formula & symmetry & system & method & result \\
\hline
CaCu2S2 & P-3m1 & (11-20) surface, 15.4 Å film & r2SCAN+D4 & electron affinity 2.40 eV \\
Tl2HgSiSe4 & I-42m & (100) face, 11.9 Å thick & r2SCAN+rVV10 & electron affinity 4.29 eV \\
BaSr2CaMg4Co4Ga8 & I4/mmm & - & MACE-MPA-0 (machine-learned potential) & volume 21.3 Å³ per atom \\
AgHg2AlS4 & I-42m & (100) surface, 11.5 Å film & HSE06 & electron affinity 4.78 eV \\